Simulation summary

alpha-quartz SiO2 [P3221], As on Si's site next to interstitial F, charge -1, spin 1/2, about C1 symmetry, nucleus: O with 2 Si at 1.61 to 1.63 Å, 4.24 Å from the atom with the most spin by HSE06 hybrid DFT (remark: this charge is never the stable one) -> isotropic ¹⁷O hyperfine coupling a -4.20 MHz, axial ¹⁷O hyperfine coupling b (A∥ = a + 2b) -2.03 MHz, quadrupole coupling eQVzz/h of ¹⁷O -4.72 MHz, field-gradient asymmetry η 0.41, net spin on the atom (in its Voronoi cell) 0.011 electrons, net s spin on the atom (in its PAW sphere) 0.001 electrons
monoclinic hafnia, hydrogen at an interstitial site adjacent to hydrogen at an interstitial site, charge +1, spin 1/2, about C1 symmetry, nucleus: O with 4 Hf at 2.12 to 2.28 Å, 2.13 Å from the atom with the most spin by HSE06 hybrid DFT (remark: this charge is never the stable one) -> isotropic ¹⁷O hyperfine coupling a -1.85 MHz, axial ¹⁷O hyperfine coupling b (A∥ = a + 2b) -6.92 MHz, quadrupole coupling eQVzz/h of ¹⁷O -0.40 MHz, field-gradient asymmetry η 0.88, net spin on the atom (in its Voronoi cell) 0.085 electrons, net p spin on the atom (in its PAW sphere) 0.019 electrons
α-Al2O3 [R-3c], Y on Al's site, charge +1, spin 1/2, about C1 symmetry, nucleus: O with 4 Al at 1.87 to 2.01 Å, 2.49 Å from the atom with the most spin by PBEsol on HSE06 geometries -> isotropic ¹⁷O hyperfine coupling a -6.92 MHz, axial ¹⁷O hyperfine coupling b (A∥ = a + 2b) -18.3 MHz, net spin on the atom (in its Voronoi cell) 0.113 electrons